{"formula": "nickel carbodiimide", "sg": "Cmcm", "xc": "vdW-DF-C09", "largest spin moment on one atom [μB]": 1.110}
{"formula": "Cs3CrF6", "sg": "Fm-3m", "xc": "HSE06", "density [g/cm³]": 4.398, "mean distance to the nearest neighbour [Å]": 2.301, "lattice constant a [Å]": 9.483, "mean distance from Cs to its 6 nearest neighbours [Å]": 3.197}
{"formula": "Sn4K2SeS7", "sg": "P1", "xc": "HSE06", "mean distance from S to its nearest neighbour [Å]": 2.378}
{"formula": "Au3TiMg2", "sg": "P4/mmm", "case": "(1 1 0) facet, 4.5 Å thin film", "xc": "vdW-DF-C09", "net moment [μB per atom]": 0.21}
{"formula": "MgCd4Te5", "sg": "R3m", "case": "Se substituting for Te (site 5 of 5), 1 in 20", "xc": "HSE06", "computed widest gap near the Fermi level [eV]": 1.643, "computed gap between filled and empty levels [eV]": 1.643}
{"formula": "InIrO4", "sg": "P2/c", "case": "(0 0 1) facet, 10.6 Å thin film", "xc": "HISS+SOC", "remark": "doubtful", "electron affinity [eV]": 6.03}
{"formula": "Sn5Se4", "sg": "P21/c", "case": "(0 1 0) facet, 8.5 Å thin film", "xc": "LDA", "work function [eV]": 4.56}
{"formula": "TlLiCl4", "sg": "C2/m", "xc": "optB86b-vdW", "remark": "doubtful", "hole mass (harmonic mean over directions) [m_e]": 3.840}